DFT results

ordered Ta0.75Nb0.25C (Pmm2, orthorhombic) was studied in DFT-LDA, where its DOS near EF (about ±0.2 eV) equals 0.786 states/eV per atom.
Au2O3Br (R-3m, rhombohedral) was studied in SevenNet-0 (machine-learned potential), where its formation energy equals 0.04 eV/atom.
KFeTe2 (C2/c, monoclinic) ((010) plane strained biaxially by +1.5%) was studied in DFT (PBE), where its net magnetic moment μ equals 0.00 μ_B/atom.
Within MACE-MPA-0 (machine-learned potential), Ba3Ti2SnO9 (Cmmm, orthorhombic) is found to have a volume of 13.6 A^3/atom.
Within r2SCAN meta-GGA, Ta5Ge3 (I4/mcm, tetragonal) (+1% (001) biaxial strain, out-of-plane dimension fixed) is found to have a DOS near EF (about ±0.4 eV) of 0.356 states/eV per atom, a total energy per atom referenced to zero strain of 4.981 meV/atom and an average in-plane normal stress (+ tensile, − compressive) of 4.847 GPa.
Within r2SCAN meta-GGA, CoNiSi4 (P4/mmm, tetragonal) ((001) plane strained biaxially by -4.5%) is found to have a lowest Γ-point phonon frequency excluding acoustic modes (imaginary reported as negative) of 222.7 cm⁻¹.
Within PBE0@PBE, SrPbZr2O6 (I-42m, tetragonal) (ε_[100] = +1%, uniaxial) is found to have a calculated minimum direct energy gap of 5.549 eV.
Within DFT (PBEsol), Zr3TiN4 (I4/mmm) is found to have a DOS near EF (about ±0.4 eV) of 0.382 states/eV per atom and an energy per atom referenced to the P4/mmm atomic arrangement of 3.013 meV/atom.
Within PET-MAD-S 1.6 (machine-learned potential), ordered Cd0.2Zn0.8S0.8Se0.2 (R3m, rhombohedral) ((0001) plane strained biaxially by -0.75%) is found to have a volume of 21.1 A^3/atom.
Within PET-OMat-S (machine-learned potential), Sr2MnBiO6 (Fm-3m, cubic) is found to have a B0 of 127 GPa.
Within DFT (PBE), 4H-SiC ((0001) plane strained biaxially by -1.2%) is found to have a total energy per atom referenced to zero strain of 5.714 meV/atom and an average in-plane normal stress (+ tensile, − compressive) of -7.347 GPa.
CdSnO3 (R32, rhombohedral) (ε_[1-100] = +1.5%, uniaxial) was studied in DFT (PBEsol) (remark: doubtful), where its hole effective mass mh* harmonically averaged over directions equals 1.629 m0.
Within PET-OMat-S+D3(BJ) (machine-learned potential), Na2LiS3 (Amm2, orthorhombic) is found to have a lowest Γ-point phonon frequency excluding acoustic modes (imaginary reported as negative) of -89.69 cm⁻¹.
BaFe2P2 (I4/mmm, tetragonal) was studied in DFT (PBEsol), where its DOS near EF (about ±0.2 eV) equals 0.499 states/eV per atom, its direction-averaged Drude plasma frequency equals 3.007 eV, its ħω_p,ab equals 3.256 eV, its intraband plasma energy for polarisation parallel to the c axis equals 2.433 eV, its orientationally averaged ρλ figure of merit equals 19.61 10⁻¹⁶ Ω m² and its bulk resistivity × MFP, basal plane equals 17.13 10⁻¹⁶ Ω m².
Within PET-MAD-S 1.6 (machine-learned potential), In4Ga2N3As3 (Cm, monoclinic) (remark: without LO-TO splitting) is found to have a top zone-centre optical mode of 514 cm⁻¹.
CoPd (R-3m) (+1.5% biaxial strain in the (10-10) plane) was studied in DFT (PBE), where its net magnetic moment μ equals 1.10 μ_B/atom. Experiment gives unstrained CoPd (phase not stated) a saturation moment per atom of 1.16 μB.